Simulation summary

* CdNiF4 in Cmmm, (010) surface, 10.4 Å film: hybrid DFT (HSE06) specific surface energy 0.5 J/m2
* ZrTiTe₄ in P2/m: DFT (LDA) average DOS within approximately ±0.4 eV of the Fermi level 0.476 states/eV per atom
* Fe₂Co (110) in I4/mmm, 4.0 Å thin film: HSE12s (remark: doubtful: it includes the strain energy of another functional's geometry) specific surface energy 2.2 J/m2
* IrIBr₂ in C2: rev-vdW-DF2 CBM effective mass 0.89 m_e
* Sr₄GeS₅ in I4, neutral Ge vacancy defect (Vac_Ge), 40-atom supercell: revTPSS (remark: doubtful) theoretical largest gap near E_F 1.385 eV
* Cr₂Rh₅, slab model of the (001) surface, ~10 Å slab cut parallel to {11-23} of the hexagonal parent structure, with Ni occupying the outermost Rh sites: N12 average DOS within approximately ±0.2 eV of the Fermi level 1.345 states/eV per atom, spin polarization near the Fermi level 4.65 %, maximum atom-resolved spin moment 2.375 μ_B
* Ta₂Ru₃In in P4/mmm, neutral In-on-Ru antisite defect (In_Ru) (next to 6 Ru and 8 Ta), 24-atom supercell: DFT (r2SCAN) mean outward displacement of first-shell atoms from the defect site 0.038 Å, largest displacement of a host atom 0.102 Å
* Cd₂SiO₄ in Fddd, neutral Si vacancy defect (Vac_Si), 28-atom supercell: hybrid DFT (HSE06) theoretical energy gap between occupied and unoccupied states 0.913 eV, total spin magnetic moment of the cell 4 μ_B, maximum atom-resolved spin moment 0.944 μ_B
* Li2O in Pnma, (010) surface, 7.7 Å film: hybrid DFT (HSE06) theoretical minimum vertical band gap 3.876 eV
* BiF3 in P-3c1, (0001) surface, 3.6 Å film: HLE16 CBM depth below vacuum 5.5 eV
* Sc2Pt4AlSi in Amm2: PET-OMat-S (machine-learned potential) bulk modulus B 158 GPa
* Co₂HfSi₂ in I4/mmm, In dopant on a Si site (In_Si), sublattice concentration 1/10: DFT-PBEsol substitution energy E_sub 3.2 eV
* MoSi2-type Au₂Al (101) in I4/mmm, 9.3 Å thin film: DFT-PBEsol work function φ 4.8 eV
* TiNbMoAl in P4mm, Hg dopant on an Al site (Hg_Al), sublattice concentration 1/8: TM average DOS within approximately ±0.4 eV of the Fermi level 0.597 states/eV per atom
* Pt₅S₃Se₆Te in P3m1, neutral Li interstitial (Liᵢ), 45-atom supercell: rVV10 average DOS within approximately ±0.4 eV of the Fermi level 0.321 states/eV per atom
* CeAl₂Ge₂ in P3̄m1: HSEsol net magnetization 0.3 μB/atom
* In₇Te₁₀ in R32: hybrid DFT (HSE06) theoretical largest gap near E_F 1.769 eV, theoretical energy gap between occupied and unoccupied states 1.769 eV
* ScWO4 in Cmmm: DFT (r2SCAN) theoretical VBM–CBM gap 0.0 eV
* CoPd2Ge5Sb3 in P1: r2SCAN+rVV10 average DOS within approximately ±0.4 eV of the Fermi level 0.355 states/eV per atom
* InSbTe₃ in P2/m: LDA (VWN) average DOS within approximately ±0.4 eV of the Fermi level 0.403 states/eV per atom
* Cs₃TaO₄ (100) in I4̄2m, 15.3 Å thin film: HSE12s theoretical VBM–CBM gap 4.1 eV
* MnCo₃ in R3̄m: DFT-PBEsol (remark: doubtful) lowest q = 0 optical phonon frequency ν_opt (minus sign if imaginary) 148.3 1/cm
* PtNiAl₂, slab model of the (110) surface, thickness of about 8 Å, with substitution of the outermost Al by Ti: DFT (r2SCAN) (remark: doubtful) average DOS within approximately ±0.2 eV of the Fermi level 0.570 states/eV per atom
* MoFe₄ in P1̄: DFT-PBEsol longitudinal sound velocity v_l (polycrystalline) 6.341 km/s, shear sound speed (polycrystalline) 3.298 km/s, θ_D from elastic constants 482.6 K
* Hf₃Co₂Cu in P4/mmm, Fe dopant on a Cu site (Fe_Cu), sublattice concentration 1/4: DFT (r2SCAN) a-axis lattice constant 3.176 Å, cell length c 9.585 Å, mean distance between the dopant and its 8 nearest neighbours 2.757 Å, relative change in mean atomic volume 2.248 %
* CaY2As2 in P4/mbm, (100) surface, 11.6 Å film: DFT-PBEsol work function φ 3.5 eV
* Ir₃Si in I4/mcm: HISS average DOS within approximately ±0.4 eV of the Fermi level 0.338 states/eV per atom
* HfZrTi₂Si₈ in Pmm2, Nb dopant on a Zr site (Nb_Zr), sublattice concentration 1/4: HSE12 average DOS within approximately ±0.4 eV of the Fermi level 0.215 states/eV per atom
* fluorite-type PtSn₂ in Fm3̄m, Au dopant on a Pt site (Au_Pt), sublattice concentration 1/8: hybrid DFT (HSE06) substitution energy E_sub 1.6 eV
* NbCoSi in P6̄2m: DFT (r2SCAN) ρ 7.520 g/cm^3, mean NN distance 2.434 Å, a-axis lattice constant 6.155 Å, cell length c 3.633 Å, avg. distance from Co to its 12 NNs 2.645 Å
* In₈P₃As₂Sb₃ in Cm, neutral In vacancy defect (Vac_In) (site 3 of 8), 48-atom supercell: DFT-PBEsol (remark: doubtful: the moment doesn't fit the electron count, so bands are partly filled on this k-mesh) total spin magnetic moment of the cell 0.556 μ_B, maximum atom-resolved spin moment 0.092 μ_B
* NiO₂F in C222₁: DFT (r2SCAN) average DOS within approximately ±0.4 eV of the Fermi level 0.473 states/eV per atom